Calculated properties

tetragonal NbNi<sub>2</sub> [I4/mmm], (001) slab, 3.9 Å thin film | WC | density of states within about 0.2 eV of the Fermi energy 1.518 states/eV per atom
orthorhombic Sn<sub>2</sub>SbSe<sub>4</sub> [Fdd2] | SevenNet-0 (machine-learned potential) | Voigt–Reuss–Hill shear modulus 9.43 GPa | polycrystalline Young's modulus (Hill) 25.52 GPa | ν (Hill average) 0.353 | longitudinal sound speed in the polycrystalline material 2.778 km/s | polycrystalline shear wave velocity 1.324 km/s | Debye temperature from elastic wave velocities 143.1 K
tetragonal Sc<sub>3</sub>RuPt<sub>2</sub> [P4/mmm], neutral V<sub>Sc</sub> (14-fold site), periodic cell with 24 atoms | r2SCAN (remark: doubtful) | density of states within about 0.4 eV of the Fermi energy 0.349 states/eV per atom
monoclinic Ni<sub>2</sub>Al<sub>9</sub> [P2<sub>1</sub>/c], neutral Al<sub>Ni</sub>, supercell of 44 atoms, under aluminum-rich conditions | SevenNet-l3i5 (machine-learned potential) | formation energy 0.72 eV
tetragonal Y<sub>4</sub>Sc<sub>3</sub> [I4/mmm] | vdW-DF | density of states within about 0.2 eV of the Fermi energy 1.645 states/eV per atom
orthorhombic AuGa [Pnma], Al<sub>Ga</sub>, on 1 of 16 sublattice sites | WC | density of states within about 0.4 eV of the Fermi energy 0.271 states/eV per atom
tetragonal Ba<sub>2</sub>RhAuN [P4/mmm] | PBEsol | density of states within about 0.4 eV of the Fermi energy 0.391 states/eV per atom | Voigt–Reuss–Hill shear modulus 30.55 GPa | polycrystalline Young's modulus (Hill) 79.80 GPa | C<sub>11</sub> 106.4 GPa | C<sub>12</sub> 28.75 GPa | C<sub>13</sub> 31.76 GPa
tetragonal Pt<sub>4</sub>Ni<sub>3</sub>Sn [I4/mmm] | r2SCAN (remark: doubtful) | cell volume per atom 14.2 Å³ per atom
tetragonal PdTl<sub>2</sub>Br<sub>2</sub>Cl<sub>4</sub> [I4/mmm], (100) slab, 10.4 Å thin film | SG4 | electron affinity 5.95 eV
trigonal Al<sub>3</sub>B<sub>3</sub>P<sub>4</sub>As<sub>2</sub> [P3m1], neutral V<sub>B</sub> (next to 4 P), periodic cell with 48 atoms | r2SCAN | calculated occupied-unoccupied gap 0.000 eV
tetragonal Na<sub>2</sub>MgSnSe<sub>4</sub> [I-4], (100) slab, 6.9 Å thin film | HISS | electron affinity 3.58 eV
monoclinic Mo<sub>3</sub>Al<sub>8</sub> [C2/m], (100) slab, 9.0 Å thin film | r2SCAN | work function 4.10 eV